With LDA, we obtain for a neutral vacant nitrogen site (Vac<sub>N</sub>) (site 1 of 2) in β-trisilicon tetranitride (28-atom supercell) a net spin magnetisation per cell of 1 μB and a largest local magnetic moment (spin contribution) of 0.259 μB.
Calculations on Sr substituting for Lu in LuH3O3 (P63) (1 in 4) with PBEsol (remark: doubtful: the moment doesn't fit the electron count, so bands are partly filled on this k-mesh) yield a net spin magnetisation per cell of 0.705 μB and a largest local magnetic moment (spin contribution) of 0.059 μB.
Calculations on Pb substituting for Li (next to 2 Br and 4 Cl) in Li2ClBr (P4/mmm) (1 in 16) with PBE yield a net spin magnetisation per cell of 0.999 μB and a largest local magnetic moment (spin contribution) of 0.314 μB.
With PBEsol, we obtain for cadmium incorporated on the aluminum sublattice (Cd<sub>Al</sub>) in AlN (aluminium nitride) (F-43m) (1 out of 16) a net spin magnetisation per cell of 1 μB and a largest local magnetic moment (spin contribution) of 0.109 μB.
Calculations on a neutral vacant gallium site (Vac<sub>Ga</sub>) (6-fold site) in beta-gallia (C2/m) (30-atom supercell) with AM05 yield a net spin magnetisation per cell of 3 μB and a largest local magnetic moment (spin contribution) of 0.649 μB.
Calculations on a neutral vacant mercury site (Vac<sub>Hg</sub>) in HgI<sub>4</sub>Li<sub>2</sub> (P-42m) (28-atom supercell) with PBE yield a net spin magnetisation per cell of 2 μB and a largest local magnetic moment (spin contribution) of 0.303 μB.
Calculations on bismuth incorporated on the germanium sublattice (Bi<sub>Ge</sub>) (site 1 of 3) in Ge<sub>3</sub>O<sub>8</sub>Si (P2) (1 out of 6) with r2SCAN (remark: doubtful: the moment doesn't fit the electron count, so bands are partly filled on this k-mesh) yield a net spin magnetisation per cell of 0.503 μB and a largest local magnetic moment (spin contribution) of 0.115 μB.
Calculations on nitrogen incorporated on the oxygen sublattice (N<sub>O</sub>) (2-fold site) in TiO<sub>2</sub> (titania) (Pnma) (6.25% N substitution) with AM05 yield a net spin magnetisation per cell of 1 μB and a largest local magnetic moment (spin contribution) of 0.681 μB.
With r2SCAN+rVV10, we obtain for antimony incorporated on the tin sublattice (Sb<sub>Sn</sub>) (next to 2 S and 4 Se) in a sheet of GeSSe<sub>5</sub>Sn<sub>2</sub> (1 out of 6) (remark: doubtful) a net spin magnetisation per cell of 1 μB.
Calculations on lead incorporated on the scandium sublattice (Pb<sub>Sc</sub>) in AlInN<sub>4</sub>Sc<sub>2</sub> (C2/m) (1 out of 8) with PBE yield a net spin magnetisation per cell of 0.926 μB and a largest local magnetic moment (spin contribution) of 0.192 μB.
Calculations on Pb substituting for Bi (site 2 of 2) in Bi2FeAlO6 (R3) (1 in 8) with PBEsol (remark: not the ground state) yield a net spin magnetisation per cell of 19 μB and a largest local magnetic moment (spin contribution) of 3.937 μB.
Calculations on a neutral vacant aluminum site (Vac<sub>Al</sub>) (site 1 of 2) in Al<sub>2</sub>As<sub>3</sub>B (P3m1) (24-atom supercell) with r2SCAN (remark: doubtful) yield a net spin magnetisation per cell of 0.214 μB and a largest local magnetic moment (spin contribution) of 0.021 μB.
With WC, we obtain for Cd substituting for Li (9-fold site) in hexagonal Li3P (P63/mmc) (under +2% of biaxial strain in the (0001) plane, 1 in 54) (remark: doubtful) a net spin magnetisation per cell of 0.000 μB and a largest local magnetic moment (spin contribution) of 0.000 μB.
Calculations on indium incorporated on the tin sublattice (In<sub>Sn</sub>) in GeSe<sub>4</sub>Sn (I-4) (1 out of 5) with PBE yield a net spin magnetisation per cell of 0.925 μB and a largest local magnetic moment (spin contribution) of 0.074 μB.
Calculations on Se substituting for F in rutile MnF2 (P42/mnm) (1 in 16) with LAK (remark: doubtful) yield a net spin magnetisation per cell of 1 μB.
Calculations on boron incorporated on the germanium sublattice (B<sub>Ge</sub>) in Ge<sub>3</sub>N<sub>4</sub> (germanium(IV) nitride) (I-43d) (1 out of 12) with r2SCAN yield a net spin magnetisation per cell of 1 μB and a largest local magnetic moment (spin contribution) of 0.084 μB.
Calculations on neutral interstitial nitrogen (N<sub>i</sub>) in cubic boron nitride (32-atom supercell) with r2SCAN+rVV10 yield a net spin magnetisation per cell of 1 μB and a largest local magnetic moment (spin contribution) of 0.340 μB.
Calculations on a neutral vacant nitrogen site (Vac<sub>N</sub>) (next to 3 Ga and 1 In) in AlGaInN<sub>3</sub> (P3m1) (24-atom supercell) with PBEsol (remark: doubtful) yield a net spin magnetisation per cell of 0.124 μB and a largest local magnetic moment (spin contribution) of 0.013 μB.
With LDA, we obtain for a neutral vacant oxygen site (Vac<sub>O</sub>) (site 5 of 6) in Ba<sub>2</sub>O<sub>9</sub>SrTi<sub>3</sub> (Pmm2) (30-atom supercell) (remark: doubtful: the moment doesn't fit the electron count, so bands are partly filled on this k-mesh) a net spin magnetisation per cell of 1.177 μB and a largest local magnetic moment (spin contribution) of 0.349 μB.
With LDA, we obtain for zinc incorporated on the aluminum sublattice (Zn<sub>Al</sub>) in AlGaO<sub>3</sub> (R-3) (7.14% Zn substitution) a net spin magnetisation per cell of 1 μB and a largest local magnetic moment (spin contribution) of 0.128 μB.
Calculations on bromine incorporated on the sulfur sublattice (Br<sub>S</sub>) in HfSSe (P3m1) (1 out of 9) with PBE+D3(BJ) (remark: doubtful) yield a net spin magnetisation per cell of 0.015 μB and a largest local magnetic moment (spin contribution) of 0.001 μB.
With r2SCAN+D3(BJ), we obtain for a neutral vacant phosphorus site (Vac<sub>P</sub>) (site 1 of 4) in Al<sub>5</sub>AsP<sub>4</sub> (R3m) (30-atom supercell) (remark: doubtful) a net spin magnetisation per cell of 0.333 μB and a largest local magnetic moment (spin contribution) of 0.035 μB.
With PBE+rVV10L, we obtain for N substituting for O (site 5 of 7) in Na2Mn3O7 (P-1) (1 in 14) a net spin magnetisation per cell of 17 μB and a largest local magnetic moment (spin contribution) of 2.724 μB.
With PBE+D3(BJ), we obtain for a Ge-for-Al substitution (Ge_Al) (site 2 of 4) in Al₄Te₂SeS (P3m1) (1 in 16) (remark: doubtful) a net spin magnetisation per cell of 0.333 μB and a largest local magnetic moment (spin contribution) of 0.055 μB.